Crystal  Symmetry  Method  Electron drift velocity at 100 kV/cm and 600 K [10⁷ cm/s]
AlGa$_{3}$P$_{4}$  P$\bar{4}$3m, No. 215  ensemble Monte Carlo (on r2SCAN's valleys corrected by HSE06)  0.54